Formula, Symmetry, System, Method, Remark, Result
ZrTe2, R-3m, -, optB88-vdW, -, electronic DOS in a window of about ±0.2 eV centered on the Fermi energy 0.287 states/eV per atom; average Fermi velocity 4.436 10⁵ m/s
TiTaCo2Ge2, No. 99, on the lattice of TiTaV2Ge2, MS-B86bl, -, electronic DOS in a window of about ±0.2 eV centered on the Fermi energy 0.689 states/eV per atom; degree of spin polarisation around EF -24.90 %; largest atomic spin magnetic moment 1.610 Bohr magnetons
ZrNi2Ge, No. 194, -, r²SCAN, -, electronic DOS in a window of about ±0.2 eV centered on the Fermi energy 0.704 states/eV per atom
ordered In0.5Ga0.5P0.5Sb0.5, No. 160, -, r2SCAN+SOC, -, electronic DOS in a window of about ±0.2 eV centered on the Fermi energy 0.049 states/eV per atom
Ti6N, P-31m, "+1.5% biaxial strain in the (0001) plane, other dimensions held", PBEsol, -, electronic DOS in a window of about ±0.2 eV centered on the Fermi energy 0.919 states/eV per atom; strain-induced change in total energy 6.761 meV per atom; ⟨σ∥⟩ (tension positive) 4.599 GPa
Ga3PAs2, No. 139, on the lattice of In3PAs2, LDA, -, electronic DOS in a window of about ±0.2 eV centered on the Fermi energy 0.642 states/eV per atom
BaPdGeSi2, No. 107, -, rSCAN, -, electronic DOS in a window of about ±0.2 eV centered on the Fermi energy 0.338 states/eV per atom
Sr2Ca, No. 139, -, rSCAN, "doubtful: the average over energy may be far from the value at the Fermi level itself, and can even change the other way", electronic DOS in a window of about ±0.2 eV centered on the Fermi energy 1.192 states/eV per atom
WRu, No. 146, on the lattice of WMo, PBEsol, -, electronic DOS in a window of about ±0.2 eV centered on the Fermi energy 0.999 states/eV per atom
CrB4, No. 71, -1.6% biaxial strain in the (001) plane, HSE06, -, electronic DOS in a window of about ±0.2 eV centered on the Fermi energy 0.055 states/eV per atom; strain-induced change in total energy 8.461 meV per atom; ⟨σ∥⟩ (tension positive) -12.23 GPa
Mo2VSi6, No. 21, on the lattice of Ti2VSi6, PBEsol, -, electronic DOS in a window of about ±0.2 eV centered on the Fermi energy 0.319 states/eV per atom
ZnHf4InC2, No. 187, -, r2SCAN+D3(BJ)-ATM, -, electronic DOS in a window of about ±0.2 eV centered on the Fermi energy 0.462 states/eV per atom
WPtAg, No. 129, -1.2% biaxial strain in the (001) plane, TM, -, electronic DOS in a window of about ±0.2 eV centered on the Fermi energy 0.440 states/eV per atom; strain-induced change in total energy 6.328 meV per atom; ⟨σ∥⟩ (tension positive) -5.153 GPa
YAg2, No. 139, -, rVV10, -, electronic DOS in a window of about ±0.2 eV centered on the Fermi energy 0.434 states/eV per atom; average Fermi velocity 5.649 10⁵ m/s
NiPdIn4, No. 123, -, WC, -, electronic DOS in a window of about ±0.2 eV centered on the Fermi energy 0.433 states/eV per atom
CuNb2Sb3, No. 115, -0.75% uniaxial strain along [001], r2SCAN+SOC, -, electronic DOS in a window of about ±0.2 eV centered on the Fermi energy 0.529 states/eV per atom; strain-induced change in total energy 0.605 meV per atom; uniaxial stress (tension positive) -1.442 GPa
Ta5V, P-3m1, -, HSE06, doubtful, electronic DOS in a window of about ±0.2 eV centered on the Fermi energy 1.133 states/eV per atom
β-Ta2H, -, -, r²SCAN, -, "electronic DOS in a window of about ±0.2 eV centered on the Fermi energy 0.476 states/eV per atom; average Fermi velocity 5.502 10⁵ m/s; directionally averaged bare plasma frequency 5.927 eV; bulk resistivity × MFP, directional mean 9.172 10⁻¹⁶ Ω m²"
Hf2AlC MAX phase, -, -, LDA, -, electronic DOS in a window of about ±0.2 eV centered on the Fermi energy 0.303 states/eV per atom
Au4Ag2ZnCd, I4/mmm, "+3% uniaxial strain along [110], other dimensions held", HSE03, -, electronic DOS in a window of about ±0.2 eV centered on the Fermi energy 0.237 states/eV per atom; strain-induced change in total energy 6.663 meV per atom; uniaxial stress (tension positive) 3.811 GPa
Hf3Te, No. 221, -, r²SCAN, -, "electronic DOS in a window of about ±0.2 eV centered on the Fermi energy 0.915 states/eV per atom; average Fermi velocity 3.769 10⁵ m/s; directionally averaged bare plasma frequency 4.670 eV; bulk resistivity × MFP, directional mean 11.29 10⁻¹⁶ Ω m²"
LuGeS, No. 129, -, LDA (VWN), -, electronic DOS in a window of about ±0.2 eV centered on the Fermi energy 0.295 states/eV per atom
MgAg6Al, No. 123, -, rev-vdW-DF2, -, electronic DOS in a window of about ±0.2 eV centered on the Fermi energy 0.278 states/eV per atom
CaAuLi, No. 44, at 1.5 GPa, BEEF-vdW, -, electronic DOS in a window of about ±0.2 eV centered on the Fermi energy 0.476 states/eV per atom